Calculated properties

formula, space group, system, method, remark, result, observed
SrYSi, I4/mmm, -, PBEsol, -, elastic stiffness coefficient c33 95.11 GPa; elastic stiffness coefficient c44 28.09 GPa; Poisson's ratio from the Hill-averaged bulk and shear moduli 0.209; longitudinal wave velocity of the polycrystalline aggregate 4.711 km s⁻¹; polycrystalline transverse sound velocity 2.857 km s⁻¹; Debye temperature ΘD from the average sound velocity 306.4 K, -
ScPdAg, No. 63, -, r2SCAN, -, largest Ag–ligand distance in the first coordination shell 3.502 angstrom, -
Rb₂InBi, No. 63, in the unit cell of Rb₂AuBi, HSE06, without LO-TO splitting, highest optical phonon frequency at Γ 134 cm⁻¹, -
PtPd₂, No. 164, "+3% (0001) biaxial strain, out-of-plane dimension fixed", HSE06, without LO-TO splitting, highest optical phonon frequency at Γ 171 cm⁻¹, -
In₅NAs₄, No. 44, -, vdW-DF-C09, -, mean atomic volume 25.8 Å^3/atom, -
2H-tin disulfide, No. 164, (0001) in-plane biaxial strain of -4.5%, DD-r2SCANH, -, calculated E_gap 2.43 eV, "SnS2 (P-3m1): band gap = 2.21 eV (single crystal, grown by chemical vapor transport)"
YRh, P63/mmc, -, r2SCAN, -, "mean density of states in a window of roughly ±0.2 eV centred on EF 0.425 states/eV per atom; average electron speed at the Fermi level 4.571 10⁵ m/s; Drude plasma energy ħω_p averaged over directions 3.587 eV; intraband plasma energy for polarisation parallel to the basal plane 3.493 eV; Drude plasma frequency for light polarized along c 3.769 eV; bulk resistivity × MFP, directional mean 19.75 10⁻¹⁶ Ω m²", -
Nb2AgCl12, P-1, -, r2SCAN+D3(BJ)-ATM, -, E_form -1.33 eV per atom, -
ScSeF, No. 12, (001) in-plane biaxial strain of +1.5%, MACE-MPA-0+D3(BJ) (machine-learned potential), -, strain energy Es 3.246 meV atom⁻¹; average in-plane stress (tensile positive) 1.918 GPa, -
8H-SiC, P63mc, -3% uniaxial strain along [1-100], r2SCAN, -, calculated E_gap 1.71 eV, "unstrained SiC (8H, P63mc): band gap = 2.86 eV (indirect, exciton gap)"
ordered Sn₀.₃₇₅Si₀.₁₂₅Ge₀.₅, No. 8, uniaxial [001] strain of -3%, PET-OMat-S (machine-learned potential), -, strain energy Es 5.509 meV atom⁻¹; uniaxial stress σ (positive in tension) -2.038 GPa, -
Pb₂AlNbO₆, No. 225, strained +1.2% in shear between [001] and [110], PBEsol0, -, calculated minimum direct band gap 4.843 eV, -
Ru₂RhAl₃, No. 123, -, HSE06, -, lowest zone-centre optic mode frequency (negative when imaginary) 119.0 cm⁻¹, -
In₃Al₂P₂As₃, No. 160, -, r2SCAN, without LO-TO splitting, highest optical phonon frequency at Γ 389 cm⁻¹, -
GaAlAsSb, No. 160, -, r2SCAN, -, a 4.197 angstrom; cell length c 20.55 angstrom; D_calc 4.662 g/cm^3; nearest-neighbor distance averaged over all atoms 2.518 angstrom; minimum distance from Al to its nearest neighbors 2.458 angstrom; largest Al–ligand distance in the first coordination shell 2.613 angstrom, -
CdPb₄Te₅, No. 139, -, HSEsol, -, calculated E_gap 0.56 eV, -
MoSi2-type Ti₂Pd, -, "+1.5% (110) biaxial strain, out-of-plane dimension fixed", PBEsol, -, calculated E_gap 0.00 eV, -
AgCuHgGeS₄, No. 82, -, HSE06, -, calculated minimum direct band gap 1.119 eV; harmonic average of the effective mass of holes over crystal directions 0.363 mₑ, -
MgScCo₂Ni₂, No. 44, -, PBEsol, -, calculated E_gap 0.00 eV, -
ScPd₂Zn₃, No. 99, -, r2SCAN, -, D_calc 8.178 g/cm^3; nearest-neighbor distance averaged over all atoms 2.679 angstrom; a 3.255 angstrom; cell length c 8.699 angstrom; average nearest-neighbor distance at the 14-coordinate Sc site 2.972 angstrom, -
BaLa₂S₄, No. 227, -, PBEsol, -, average high-frequency dielectric constant 5.012; polarization-averaged long-wavelength refractive index 2.239; optical birefringence (extraordinary minus ordinary) 0.000, -
Al₄BAs₃Sb₂, No. 8, -, TASK, -, calculated minimum direct band gap 1.408 eV, -
YRh₃Sn₂, No. 183, -, r2SCAN, -, E_form -0.73 eV per atom, -
HfSi₂GeO₈, No. 65, -, HSE06, -, calculated minimum direct band gap 5.108 eV, -